Calculated properties

* PtS, two-dimensional structure: DFT-PBEsol work function φ 5.32 eV
* Fe2SSe, two-dimensional structure, +3% uniaxial strain along a shortest lattice vector: DFT-r2SCAN (remark: doubtful: the k-mesh, or the interpolation on it, may be too coarse) work function φ 4.69 eV
* SnSSe, two-dimensional structure, on the lattice of WSSe: DFT-PBEsol (remark: doubtful) work function φ 5.40 eV
* ZrTiSe4, sheet: DFT (LDA) work function φ 5.55 eV
* LaI2, two-dimensional structure, +3.2% biaxial strain in its plane: DFT-r2SCAN work function φ 3.84 eV
* TaMoS4, two-dimensional structure, +1.6% biaxial strain in its plane: DFT-r2SCAN work function φ 6.11 eV
* VSn3S8, two-dimensional structure, +3% biaxial strain in its plane: RPBE (remark: doubtful: the cells may be in different spin or electronic states, so their differences needn't come from the stated change) work function φ 6.22 eV
* Nb2SnMoS8, two-dimensional structure, +3.2% uniaxial strain along a shortest lattice vector, other dimensions held: DFT-PBEsol work function φ 6.04 eV
* NbSe2, two-dimensional structure, -1.5% biaxial strain in its plane: DFT (LDA) work function φ 5.83 eV
* NbSnSe4, two-dimensional structure: DFT-PBE work function φ 5.28 eV
* GeSb2S4, sheet, on the lattice of GeSb2Se4: DFT (LDA) (remark: doubtful) work function φ 5.44 eV
* Sn2HfTe4Se2, two-dimensional structure: DFT-r2SCAN work function φ 5.43 eV
* GeAs2S2Te2, sheet: DFT-PBE (remark: doubtful) work function φ 4.40 eV
* HfSiTe, two-dimensional structure: BLYP work function φ 4.45 eV
* CrNbSe4, two-dimensional structure, -1.2% biaxial strain in its plane: DFT-HSE06 (remark: doubtful: this k-mesh is coarse for a metal) work function φ 5.18 eV
* CuSn3O4, two-dimensional structure, +3% uniaxial strain in its plane, at right angles to a shortest lattice vector: DFT-PBEsol (remark: doubtful) work function φ 4.91 eV
* NbW2S3Se3, two-dimensional structure: DFT-r2SCAN (remark: doubtful) work function φ 5.92 eV
* GeSb2Se4, sheet, +3.6% biaxial strain in its plane: rev-vdW-DF2 (remark: doubtful) work function φ 5.29 eV
* Hf3TaS6Se2, two-dimensional structure, +3% biaxial strain in its plane: DFT-PBE work function φ 5.26 eV
* MoReS4, sheet, +0.8% biaxial strain in its plane: optB88-vdW work function φ 4.74 eV
* VCrCl6, sheet, +3% biaxial strain in its plane: DFT-PBEsol work function φ 5.87 eV
* CuC2N2Se2, two-dimensional structure: r²SCAN+SOC work function φ 5.31 eV
* MoReS2Se2, two-dimensional structure, +1.6% biaxial strain in its plane: revPBE work function φ 4.22 eV
* Nb2Pt2S4Te3Se, two-dimensional structure: DFT-PBE (remark: doubtful) work function φ 4.52 eV
* TiMo2S6, sheet, on the lattice of TiSn2S6: PW91 work function φ 5.89 eV
* TaSnSSe3, two-dimensional structure: DFT-PBE work function φ 5.27 eV
* SnSeTe, two-dimensional structure: DFT (LDA) (remark: doubtful) work function φ 5.12 eV
* MoReTe4, two-dimensional structure: DFT-PBEsol work function φ 4.43 eV
* ZnAl2O4, sheet: WC (remark: doubtful) work function φ 2.48 eV
* ZrPbPBr, two-dimensional structure, +2.4% biaxial strain in its plane: DFT-PBE work function φ 4.17 eV
* CdSiSeTe2, two-dimensional structure, +0.5% uniaxial strain in its plane, at right angles to a shortest lattice vector: DFT-PBEsol (remark: doubtful) work function φ 4.75 eV
* Mn2VSbTe5, two-dimensional structure: DFT-PBE (remark: doubtful) work function φ 4.94 eV